Calculated properties

With HSE06@PBE, we obtain for MgS$_3$Zn$_2$ (space group P3m1) (at a pressure of 2 GPa) a calculated bandgap energy of 3.47 eV.
With r²SCAN, we obtain for CuIrSc$_4$Zn$_2$ (space group R-3m) (using the Lu$_4$IrCuZn$_2$ cell parameters) a mean nearest-neighbor separation of 2.896 Å and a mean distance between the Sc site and its first-shell neighbors of 3.056 Å.
Calculations on a sheet of Mo2SSe3 with rSCAN (remark: doubtful) yield an electron affinity χ of 4.36 eV.
With PET-OMat-S (machine-learned potential), we obtain for ordered In$_{0.5}$Ga$_{0.5}$AlO$_3$ (space group Cm) (under uniaxial strain of +1.5% in the [001] direction, other dimensions fixed) (remark: doubtful: it relaxed to a cell whose proportions differ from the given one's by over 8%) an elastic strain energy of 2.303 meV atom⁻¹ and an axial stress under uniaxial loading (tensile positive) of 4.414 GPa.